First-principles data

zircon-type ScAsO4 (I41/amd)
functional: GGA-PBEsol
formation energy: -2.33 eV per atom

B<sub>3</sub>N<sub>2</sub>As (I-4m2, No. 119)
functional: r²SCAN
formation energy: -0.28 eV per atom

VGeSi (P4/nmm, No. 129)
functional: r²SCAN
formation energy: -0.22 eV per atom

SnRhMgLi (F-43m, No. 216)
functional: LDA
formation energy: -0.57 eV per atom

Cu<sub>2</sub>Ir (I4/mmm, No. 139)
functional: PW91
remark: doubtful: it includes the strain energy of another functional's geometry
formation energy: 0.15 eV per atom

LuY<sub>2</sub>B<sub>6</sub> (R-3m, No. 166)
functional: PET-OMAD-S (machine-learned potential)
formation energy: -0.62 eV per atom

Al<sub>2</sub>InP<sub>2</sub>N (I-4m2, No. 119)
functional: LDA
formation energy: -0.57 eV per atom

SnInNb<sub>6</sub> (Pm-3, No. 200)
functional: rev-vdW-DF2
formation energy: -0.02 eV per atom